Relaxed structures from a DFT study of a Si vacancy near the interface of SiO2 on Si(111)

They can include metastable forms and reference structures, such as a clean host or a free molecule. Learned potentials proposed many of the starting structures, and made any amorphous part.

A periodic cell (H12O170Si363, charge +2), relaxed in HSE06:
545
Lattice="11.5491 13.3358 0 -11.5491 13.3358 0 -0.2515 0.7446 30.4363" pbc="T T T"
Si 0.381 0.563 0.292
Si -2.034 3.598 0.546
Si -1.981 16.981 0.541
Si 7.723 13.225 0.638
Si -3.926 13.558 0.64
Si 2.029 3.484 0.748
Si 0.001 6.891 0.722
Si 3.738 6.901 0.721
Si -5.959 10.324 0.687
Si -1.985 10.255 0.672
Si 1.803 10.269 0.716
Si 5.513 10.301 0.675
Si -0.103 13.628 0.681
Si 1.955 16.826 0.739
Si 3.767 20.226 0.714
Si -0.03 20.368 0.738
Si 1.842 23.599 0.683
Si -2.184 23.871 0.652
Si -3.947 6.834 0.841
Si 3.779 13.731 0.791
Si -7.681 13.792 0.774
Si 5.764 16.799 0.84
Si -5.845 16.96 0.838
Si -3.935 20.208 0.839
O 8.965 12.138 1.024
Si -3.975 9.154 1.349
Si 7.522 9.198 1.332
Si -0.094 2.511 1.404
Si -9.644 12.511 1.379
Si 1.848 12.512 1.438
Si 7.761 15.59 1.419
Si -3.876 15.815 1.398
Si -0.078 15.851 1.44
Si 1.865 5.731 1.513
Si -1.955 5.783 1.48
Si -7.803 9.124 1.508
Si -0.09 9.126 1.496
Si 3.683 9.12 1.508
Si -5.846 12.508 1.517
Si -2.001 12.473 1.469
Si 5.663 12.473 1.504
Si 1.853 19.118 1.475
Si -1.943 19.17 1.479
Si -0.182 22.684 1.473
Si 5.683 19.065 1.561
Si -5.89 19.175 1.592
Si 3.826 15.844 1.757
Si -7.695 15.861 1.8
Si 7.603 9.137 3.735
Si -3.941 9.151 3.747
Si -0.038 2.48 3.798
Si -1.971 5.79 3.833
Si -7.782 9.143 3.849
Si -0.086 9.135 3.842
Si -9.68 12.533 3.773
Si -2.003 12.482 3.824
Si 1.838 12.496 3.809
Si -3.89 15.812 3.786
Si -0.077 15.831 3.815
Si 7.636 15.783 3.79
Si -1.964 19.139 3.831
Si 1.866 19.112 3.836
Si -0.091 22.472 3.814
Si 1.87 5.775 3.867
Si 3.756 9.142 3.854
Si -5.849 12.5 3.864
Si 5.664 12.502 3.855
Si 5.679 19.139 3.891
Si -5.861 19.161 3.919
Si 3.785 15.823 4.043
Si -7.734 15.834 4.079
Si 9.547 12.471 4.289
Si -3.912 4.685 4.589
Si -0.064 4.688 4.638
Si -5.841 8.045 4.616
Si -2.024 8.032 4.593
Si 1.837 8.017 4.622
Si 5.696 8.061 4.634
Si 7.558 11.324 4.62
Si -7.782 11.378 4.61
Si -3.921 11.356 4.602
Si -0.078 11.368 4.607
Si 3.746 11.371 4.633
Si -1.986 14.703 4.613
Si 9.571 14.761 4.635
Si -3.904 18.036 4.601
Si -0.059 18.033 4.644
Si -2.025 21.377 4.591
Si 1.842 21.351 4.595
Si -0.004 24.683 4.606
Si 3.783 4.733 4.742
Si -9.699 14.705 4.67
Si -5.784 14.702 4.683
Si 1.822 14.696 4.661
Si 5.733 14.695 4.683
Si 3.774 18.056 4.722
Si -3.921 4.698 6.95
Si -0.064 4.691 6.989
Si -5.845 8.045 6.974
Si -2.014 8.032 6.963
Si 1.845 8.024 6.972
Si 5.705 8.049 6.989
Si -7.784 11.379 6.976
Si -3.922 11.357 6.963
Si -0.085 11.369 6.965
Si 3.755 11.374 6.992
Si 7.625 11.36 7.011
Si -9.707 14.695 7.026
Si -5.813 14.696 7.023
Si -1.997 14.702 6.973
Si 1.826 14.694 7.015
Si 5.714 14.696 7.023
Si 9.559 14.696 7.025
Si -3.909 18.041 6.959
Si -0.069 18.035 6.991
Si 3.77 18.049 7.047
Si -2.011 21.369 6.962
Si 1.841 21.36 6.951
Si -0.083 24.718 7.001
Si 3.782 4.716 7.064
Si 1.848 23.576 7.745
Si -0.076 0.251 7.81
Si -2.002 3.606 7.758
Si 1.851 3.589 7.793
Si -3.931 6.92 7.765
Si -0.081 6.925 7.754
Si 3.776 6.945 7.784
Si 1.827 10.246 7.753
Si -5.851 10.265 7.759
Si -2 10.253 7.763
Si 5.681 10.263 7.78
Si -7.761 13.595 7.785
Si -3.901 13.569 7.777
Si -0.095 13.577 7.788
Si 3.769 13.594 7.79
Si 7.63 13.58 7.784
Si -5.82 16.93 7.768
Si -1.997 16.926 7.754
Si 1.844 16.922 7.789
Si 5.716 16.931 7.764
Si -3.928 20.261 7.77
Si -0.077 20.264 7.755
Si 3.775 20.279 7.77
Si -1.997 23.583 7.771
Si -2.001 3.594 10.109
Si 1.851 3.59 10.138
Si -3.932 6.925 10.132
Si -0.066 6.926 10.114
Si 3.78 6.93 10.127
Si 1.823 10.239 10.105
Si -5.85 10.266 10.12
Si -1.999 10.259 10.129
Si 5.702 10.269 10.138
Si -3.917 13.571 10.125
Si -0.101 13.577 10.144
Si 7.628 13.576 10.136
Si -5.816 16.928 10.109
Si -1.999 16.932 10.101
Si 1.847 16.927 10.134
Si 5.725 16.929 10.107
Si -3.927 20.264 10.135
Si -0.065 20.266 10.115
Si 3.775 20.266 10.117
Si -1.994 23.597 10.14
Si 1.826 23.577 10.105
Si -7.769 13.596 10.151
Si 3.77 13.597 10.154
Si 11.456 13.578 10.166
Si -0.088 2.483 10.891
Si -1.989 5.825 10.886
Si 1.861 5.814 10.912
Si -0.092 9.134 10.943
Si -7.782 9.153 10.877
Si -3.921 9.157 10.91
Si 3.761 9.154 10.878
Si -9.703 12.454 10.887
Si -5.841 12.478 10.933
Si 1.833 12.455 10.884
Si 5.701 12.483 10.937
Si -7.746 15.846 10.887
Si -3.901 15.795 10.886
Si -0.09 15.814 10.885
Si 3.796 15.847 10.889
Si 7.641 15.802 10.89
Si -5.856 19.138 10.91
Si 5.688 19.14 10.91
Si -1.986 19.159 10.882
Si 1.861 19.15 10.912
Si -3.918 22.494 10.915
Si -0.086 22.47 10.945
Si -2.021 12.469 10.962
Si 9.528 12.473 10.965
Si -0.085 2.482 13.232
Si -1.97 5.825 13.235
Si 3.758 9.152 13.216
Si -9.718 12.437 13.231
Si 1.824 12.439 13.228
Si -3.889 15.791 13.232
Si -0.085 15.818 13.226
Si 7.658 15.795 13.237
Si -7.733 15.873 13.233
Si 3.812 15.875 13.234
Si -1.969 19.165 13.228
Si 3.757 22.488 13.22
Si 1.874 5.812 13.272
Si -0.106 9.126 13.32
Si -3.917 9.16 13.273
Si -5.848 12.481 13.3
Si -2.049 12.48 13.334
Si 5.701 12.485 13.301
Si 9.501 12.482 13.338
Si -5.863 19.126 13.268
Si 5.682 19.127 13.27
Si 1.874 19.151 13.274
Si -3.913 22.5 13.275
Si -0.101 22.463 13.322
Si -9.663 14.702 13.83
Si 1.883 14.703 13.834
Si -5.858 8.039 13.948
Si 5.692 8.04 13.937
Si -3.885 18.026 13.926
Si 7.66 18.029 13.935
Si -0.053 4.698 14.025
Si 1.863 8.032 14.046
Si -7.783 11.354 14.033
Si 3.763 11.356 14.019
Si -5.833 14.734 14.02
Si 5.712 14.737 14.019
Si -0.056 18.036 14.017
Si -2.043 8.007 14.13
Si -0.122 11.365 14.066
Si -1.977 14.718 14.11
Si 9.57 14.72 14.114
Si -2.039 21.346 14.128
Si 1.865 21.369 14.055
Si -0.118 24.702 14.063
Si -3.963 11.348 14.18
Si 7.587 11.351 14.182
Si -7.781 18.06 14.177
Si 3.766 18.06 14.184
Si -9.624 14.676 16.111
Si 1.923 14.679 16.116
Si -3.857 17.992 16.238
Si 7.688 17.989 16.25
Si -5.863 8.034 16.266
Si 5.688 8.039 16.25
Si -0.016 4.703 16.373
Si 1.874 8.036 16.398
Si -7.818 11.342 16.382
Si 3.731 11.342 16.361
Si -0.183 11.359 16.423
Si -5.837 14.746 16.364
Si 5.707 14.747 16.36
Si -0.023 18.049 16.362
Si 1.875 21.375 16.411
Si -0.179 24.696 16.418
Si -2.081 7.939 16.527
Si -1.946 14.741 16.5
Si 9.599 14.74 16.505
Si -2.075 21.284 16.523
Si -4.011 11.327 16.598
Si 7.541 11.329 16.6
Si -7.779 18.067 16.62
Si 3.767 18.068 16.63
Si -11.483 13.619 17.05
Si -7.755 13.587 17.028
Si 3.793 13.581 17.02
Si 1.825 3.439 17.15
Si 1.762 10.275 17.089
Si 0.067 13.62 17.056
Si 1.809 16.785 17.143
Si -5.749 16.979 17.147
Si -4.1 20.125 17.14
Si 1.758 23.613 17.109
Si -1.931 3.676 17.234
Si -4.106 6.781 17.164
Si -0.041 6.922 17.16
Si -3.938 13.638 17.159
Si 7.601 13.64 17.16
Si -1.933 17.014 17.228
Si 5.796 16.975 17.157
Si -0.042 20.262 17.166
Si 3.849 7.051 17.293
Si -5.996 10.149 17.276
Si -2.07 10.161 17.3
Si 5.552 10.153 17.26
Si 3.847 20.386 17.311
Si -2.061 23.504 17.301
H -7.822 13.641 18.507
H 3.738 13.616 18.498
O -11 13.782 18.625
O 0.548 13.793 18.632
O 1.568 2.963 18.726
O -4.642 6.452 18.714
O 1.654 10.317 18.719
O 1.507 16.333 18.716
O -4.634 19.807 18.689
O 1.628 23.654 18.739
O -4.115 13.854 18.781
O 7.405 13.855 18.782
O -5.411 17.221 18.751
O 6.136 17.206 18.763
O -1.806 3.91 18.869
O 4.134 7.447 18.892
O -6.302 9.84 18.887
O 5.24 9.849 18.87
O -2.028 9.958 18.945
O -1.817 17.249 18.863
O 4.131 20.776 18.912
O -1.989 23.307 18.947
Si 0.167 6.831 19.49
Si -10.357 14.95 19.544
Si 1.194 14.971 19.538
Si 0.174 20.16 19.497
Si -4.984 18.517 19.634
Si 6.567 18.492 19.66
Si 4.539 8.728 19.838
H 1.209 5.852 19.875
Si -7.012 8.724 19.858
H 1.221 19.181 19.865
O -1.295 6.281 20.023
O -1.284 19.606 20.037
O 0.601 8.297 20.084
Si 1.618 9.567 20.14
O -3.585 11.679 20.107
O 7.959 11.667 20.076
Si 8.016 13.273 20.141
O 0.605 21.621 20.108
Si -2.011 4.825 20.203
Si -3.536 13.285 20.16
Si -2.023 18.159 20.2
Si 1.609 22.903 20.161
O 9.535 13.766 20.307
O -9.063 14.374 20.318
O 2.548 14.455 20.251
Si -2.659 10.384 20.37
O -2.029 13.799 20.367
O -3.615 18.25 20.445
Si -2.643 23.728 20.363
O -3.604 4.891 20.457
O 3.145 9.194 20.508
O 3.141 22.538 20.518
O 0.09 1.92 20.678
O 0.125 15.232 20.712
O -6.231 18.728 20.657
O 5.33 18.675 20.702
O -3.569 9.241 21.049
O -3.551 22.577 21.029
O -6.018 8.479 21.137
O 5.541 8.49 21.111
O 1.116 10.647 21.221
O 1.104 23.971 21.255
O -1.497 10.716 21.416
O -4.398 13.818 21.378
O 7.209 13.804 21.398
Si -0.913 14.229 21.44
Si 10.617 14.233 21.399
O -1.505 24.083 21.432
O -1.372 4.184 21.522
O 4.779 14.731 21.531
O -1.417 17.492 21.519
O -6.85 14.668 21.592
Si -8.443 14.769 21.747
Si 3.183 14.816 21.681
O -0.16 12.896 21.94
O -0.151 26.262 21.928
Si 6.723 9.156 22.021
Si -0.124 11.285 22.011
Si -0.128 24.651 22.026
Si -4.832 9.133 22.053
O -8.848 16.291 22.131
O 2.752 16.315 22.128
Si 5.21 18.815 22.311
Si -6.35 18.864 22.264
Si -5.55 14.193 22.399
Si 6.035 14.208 22.384
O 1.425 6.955 22.559
O -5.249 10.58 22.642
O 6.304 10.614 22.583
O 9.968 15.116 22.598
O 1.43 20.165 22.57
O -4.877 6.039 22.696
O -1.519 15.121 22.657
O -4.897 19.432 22.662
Si -1.119 3.324 22.85
O 3.958 6.461 22.756
O 2.654 13.791 22.826
O 3.972 19.763 22.788
H 0.651 7.374 22.933
O -9.003 13.805 22.939
Si -1.093 16.683 22.862
H 0.628 20.546 22.924
O 5.127 17.425 23.135
O -6.425 17.454 23.051
O 0.453 16.758 23.213
O 0.412 3.324 23.272
O -5.957 12.949 23.309
O 5.576 12.967 23.277
O -4.408 8.359 23.434
O -4.98 15.329 23.377
O 6.605 15.321 23.39
O -4.411 21.743 23.416
Si 1.98 3.403 23.514
O -0.009 10.825 23.542
Si 2.011 16.731 23.512
Si 2.552 6.396 23.577
Si 2.568 19.681 23.615
O -0.022 24.256 23.578
Si -5.509 11.54 23.905
Si 6.029 11.552 23.86
O 2.368 4.862 23.995
Si -4.492 6.856 24.016
Si -4.491 20.236 23.983
O -1.851 3.995 24.107
Si -5.539 16.63 24.114
O -1.797 17.367 24.131
O 2.445 18.151 24.082
Si 6.012 16.576 24.181
Si 2.282 14.048 24.387
Si -9.264 14.118 24.517
O 2.372 15.635 24.645
O -3.1 19.67 24.617
O -3.11 6.287 24.674
O 0.763 13.61 24.66
O -9.137 15.713 24.69
O -4.282 17.395 24.743
O 4.811 11.037 24.781
O -6.738 11.053 24.83
O 7.317 11.73 24.845
O 2.289 10.869 24.925
O -4.217 11.729 24.878
H -1.683 13.117 24.88
O 7.248 17.348 24.85
O 2.377 7.163 25.005
Si 0.708 10.582 24.953
O -10.76 13.738 24.982
Si -2.875 18.104 25.043
O -5.713 19.984 25.038
O 2.352 20.494 25.013
Si 0.706 23.984 24.975
O 2.273 24.336 24.954
Si -2.88 4.717 25.078
O 5.82 19.941 25.053
O 0.57 9.024 25.309
O 3.31 13.237 25.332
H 9.894 13.378 25.283
O 0.61 22.417 25.292
O -8.174 13.311 25.398
O 5.073 16.135 25.421
O -6.484 16.265 25.37
Si -7.994 11.713 25.599
Si 3.536 11.652 25.555
Si -0.425 13.078 25.62
Si -0.369 26.464 25.929
O 0.012 11.561 26.033
Si 1.466 7.934 26.087
Si 1.473 21.314 26.087
O -0.011 24.892 26.105
Si 7.492 11.96 26.434
Si -4.006 11.977 26.462
O -2.381 4.553 26.619
O -2.456 17.99 26.606
Si 5.745 19.604 26.635
Si -5.768 19.67 26.624
O -4.013 13.547 26.843
O 7.436 13.527 26.821
O -2.608 11.295 26.914
O 8.901 11.319 26.913
O -0.563 13.983 26.94
Si -6.353 16.675 26.917
O 0.343 7.12 26.956
Si 5.126 16.585 26.969
O -5.62 18.115 27.032
O 0.328 20.555 26.974
O 5.812 18.049 27.051
O -4.514 20.518 27.146
O -4.501 7.03 27.162
O 2.46 8.569 27.199
O 3.739 11.429 27.15
O -7.794 11.462 27.19
O 2.488 21.945 27.182
O 4.386 6.804 27.254
O 6.336 11.22 27.254
O -5.183 11.279 27.291
O 4.377 20.147 27.26
O -0.403 27.125 27.427
O 3.668 16.656 27.628
O -7.799 16.787 27.61
O -5.563 15.523 27.708
O -0.915 9.363 27.806
O 5.968 15.5 27.818
O 8.554 15.642 27.821
O -3.001 15.736 27.829
O -0.581 16.513 27.792
Si -2.109 3.636 27.918
O 1.586 15.123 27.933
Si -2.097 17.059 27.88
O -0.935 22.802 27.865
O -0.583 3.083 27.985
Si 3.75 8.059 28.023
O -6.655 9.241 28.042
Si -6.537 10.846 28.006
Si 4.98 10.826 27.994
Si 7.314 14.645 27.971
Si -4.206 14.7 27.952
Si -0.012 15.013 28.032
O -9.845 15.212 27.976
Si 3.772 21.425 28.011
O -2.075 7.036 28.093
Si -0.639 7.775 28.069
O 4.854 9.225 28.079
Si -2.233 10.265 28.095
O -2.086 20.464 28.089
Si -0.652 21.206 28.089
Si -2.263 23.688 28.141
Si 0.145 1.676 28.309
Si -3.568 7.622 28.294
O -3.47 9.23 28.265
Si -3.58 21.032 28.318
O -3.476 22.643 28.39
Si 2.703 15.979 28.712
Si -8.708 16.09 28.714
O -2.385 4.387 29.333
O -2.297 17.787 29.322
O 7.376 13.973 29.446
O -4.235 14.087 29.446
O 0.007 7.593 29.535
O 3.37 7.62 29.522
O -2.073 11.092 29.471
O -6.5 11.362 29.53
O 5.032 11.371 29.51
O -0.447 14.438 29.48
O 3.389 21.009 29.515
O -2.128 24.595 29.481
O 2.114 3.92 29.597
O 3.515 14.913 29.636
O -7.892 15.021 29.633
O 2.006 17.163 29.595
O -0.008 21.029 29.555
H 1.591 24.314 29.63
O -4.258 7.209 29.678
H 1.572 10.971 29.662
O -4.272 20.554 29.681
H 5.363 17.57 29.797
H -6.29 17.713 29.8
